Calculated properties

## reaction Al(CH3)* → Al* + CH3* on Al-terminated D023-ZrAl3(110)
rev-vdW-DF2 results
r(Al···C) of the scissile bond in the transition structure: 2.36 Å
ν_imag of the transition state (magnitude, slab frozen): 207 1/cm
net Bader charge of the adsorbate at the transition state: -0.50 e
zero-point vibrational energy correction to the forward reaction barrier: -0.04 eV

## reaction TiCpCl3(g) + 7/6 Si3H8(g) → TiSi2(s) + 3/2 SiCl2(g) + 5/2 C2H4(g) + 13/6 H2(g)
r2SCAN+rVV10//rev-vdW-DF2 results
remark: this method missed its lab check, putting depositions too far uphill
ΔEel for the reaction: 2.85 eV
ΔG at 200 °C with each gas at 1 bar: 0.47 eV
ΔG at 300 °C with each gas at 1 bar: -0.03 eV
ΔG at 400 °C with each gas at 1 bar: -0.53 eV